With r2SCAN, we obtain for SnGeO4 (space group P-42_1m) a formation energy of -1.80 eV per atom.